compound	case	method	remark	result
Ti vacancy in a stack of monoclinic HfO2(010) between TiN(001) electrodes with 3.7 more O per nm²	outermost electrode layer at interface 1, site coordinated by 5 N + 1 O, 9.4×10¹³ cm⁻²	LAK	one site in one model; only its sign was checked against measurements	electron Schottky barrier shift (positive if the effective work function rises) -0.03 eV
gas-phase dissociative electron attachment e⁻ + Co(MeCp)H → Co(MeCp)⁻ + H	-	PBE0-D3(BJ)//ωB97X-D3(BJ)	not checked against measurements	reaction threshold energy from thermochemistry at 0 K 2.21 eV